compound; space group; case; theory; remark; direct multiphonon capture cross-section at 300 K (hole capture at charge -1) [cm²]
β-Si₃N₄; P6₃/m, no. 176; carbon atom occupying a silicon lattice site next to a nitrogen vacancy, on N bonded to 3 Si at 1.74 Å on average, magnetization 1 μB per cell at charge 0 and 0 μB per cell at charge -1, not the lowest-energy form at charge 0; HISS + one-dimensional multiphonon theory with HSE06 coupling; "from an extrapolated curve; other routes probably dominate; such values missed their lab check badly, and real capture can be far faster"; 1.1e-23